DFT results

α-V₃S(110) on cubic HfN(100) was studied in r²SCAN+rVV10, where its work of separation equals 3.80 J/m², its shortest film–substrate distance equals 2.05 angstrom and its ΔΦ (V₃S relative to HfN) equals 1.34 eV.
Within r²SCAN+rVV10, cubic PdCu₃(110) on orthorhombic RbO(011) (remark: this method failed a lab check: work of separation) is found to have a work of separation of 0.646 J/m².